Cd₄Mg₂YLiTe₈ (P-3m1), bands: hse06, direction: fastest, kelvin: 300, field: 100, length: 50 by ensemble Monte Carlo (on r2SCAN's valleys corrected by HSE06) → electron drift velocity at 100 kV/cm 0.43 10⁷ cm/s, electron ⟨E⟩ at 100 kV/cm 0.060 eV, transient electron drift velocity averaged over the initial 50 nm at 100 kV/cm 0.42 10⁷ cm/s, Monte Carlo electron mobility along the field 48 cm²/Vs
Na4CaBi2 (R-3m) by HSE06+D3 → atomic volume 27.5 A^3/atom
Al₁₀Ga₅Sb₈As₇ (C2) by r2SCAN+rVV10 → bulk modulus 65 GPa
ZrHf₇O₁₆ (P1) by r2SCAN+rVV10 → atomic volume 11.1 A^3/atom
Ga₁₂Zn₁₂MgLi₄ (I-43m) by DFT (r2SCAN) → G 24 GPa, Young modulus 65 GPa
kamiokite (Mo₃Fe₂O₈) by r2SCAN+U → net spin moment 0.00 Bohr magnetons per atom
silicon dioxide (SiO₂) (I-43m) by DFT (r2SCAN) → low-frequency dielectric constant 3.1; vs experimental value: SiO2 (phase not stated): static permittivity = 3.9
γ-cuprous iodide by r2SCAN+rVV10 → formation enthalpy -0.17 eV atom⁻¹; vs experimental value: formation enthalpy = -67.8 kJ/mol (marshite, 298 K)
ZnCdSb₂ (P2₁/c) by DFT (r2SCAN) → net spin moment 0.00 Bohr magnetons per atom
BiLi₂SbSe₂S₂ (R-3m) by r2SCAN+rVV10 → atomic volume 22.0 A^3/atom
FeRu3Si6 (Pbcn) by DFT (r2SCAN) → volumetric mass density 6.63 g/cm3, E_compound − E_competing phases 29 meV/atom, E_coh per atom 5.66 eV atom⁻¹
Si5C2N4 (Cm), (11-1) surface by DFT (r2SCAN) (remark: may be polar) → specific surface energy 3.18 J/m2
VGaNa₄O₄ (R-3m) by r2SCAN, for the best-conducting or the mean polarisation → lowest plasmon energy (best-conducting or mean polarization) 2.34 eV
Ir2Pt6BeSi3 (P-4m2) by DFT (r2SCAN) → hardening of the highest Raman-active phonon for 1% linear compression 27.3 cm⁻¹
MgAl2Te4 (I-4), (100) surface by DFT (r2SCAN) → ionization potential 5.63 eV
BeMg₂SiB₂C₂ (P3m1) by DFT (r2SCAN) → formation enthalpy -0.13 eV atom⁻¹